DFT results

dried amorphous SiO2, with strained, exposed Si and 1.4 free OH per nm², surface Si atom (bonded to 3 O, and to C of the adsorbate; 1.3 Å below the adsorbate-free surface's top heavy atom) beside reacted hexafluorobutadiene (inserted into a surface Si-O bond), coverage 0.69 per nm² by PBEsol ΔSCF on r2SCAN+rVV10 geometries (remark: its lab check passed, but had no case like this; one small patch, and a learned potential made the glass; the surface is metastable, as it has a lower form; other products may be lower) -> Si 2p3/2 BE (vs. E_vac of the adsorbate-free surface, one-point calibration to experiment) 108.43 eV, Si 2p3/2 CLS relative to the substrate component -0.14 eV
adsorbate-free Si(100) with buckled Si-Si dimers in a p(2×2) arrangement, surface Si atom (bonded to 3 Si, and to N of the adsorbate; 0.2 Å below the adsorbate-free surface's top heavy atom) beside the adsorbed product of the step Hf(NEtMe)4 → Hf(NEtMe)3* + NEtMe*, coverage = 0.85/nm2 by HSE06 ΔSCF on r2SCAN+rVV10 geometries (remark: its lab check passed, but had no case like this; the product may have lower forms) -> Si 2p3/2 BE (vs. E_vac of the adsorbate-free surface, one-point calibration to experiment) 104.56 eV, Si 2p3/2 CLS relative to the substrate component 0.26 eV
bare NiSi(010), in the setting Pnma, whose b is the shortest axis, surface Si atom (bonded to 4 Ni and Si, and to Cl of the adsorbate; 0.1 Å above the adsorbate-free surface's top heavy atom) beside reacted BCl3 (split into BCl2 (on Ni and Si) and Cl (on Si)), coverage 0.89 per nm² by r2SCAN ΔSCF on r2SCAN+rVV10 geometries (remark: its lab check passed, but had no case like this; the thin slab distorts; the surface is metastable, as it has a lower form; other products may be lower) -> Si 2p3/2 BE (vs. EF, one-point calibration to experiment) 99.78 eV, Si 2p3/2 CLS relative to the substrate component 0.21 eV, initial-state contribution to the Si 2p3/2 core-level shift relative to the substrate peak 0.14 eV, ΔBE_final(Si 2p3/2) vs. substrate peak 0.07 eV
β-Si3N4(0001) with 6.0 Si-H and 6.0 NH per nm², surface Si atom (bonded to 4 N; 1.6 Å below the surface's top heavy atom; one of 9 alike) by PBEsol ΔSCF on r2SCAN+rVV10 geometries (remark: its lab check passed, but had no case like this) -> binding energy Eb of the silicon 2p3/2 level with respect to the vacuum level on a scale anchored to one measured peak 105.63 eV